Calculated properties

r2SCAN+rVV10 run on BaUO4 [P21/c], (10-1) surface finished: surface energy = 0.91 J/m²
r2SCAN+rVV10 run on Zr11Te8(101) [P2/m, no. 10] finished: surface energy = 0.89 J/m²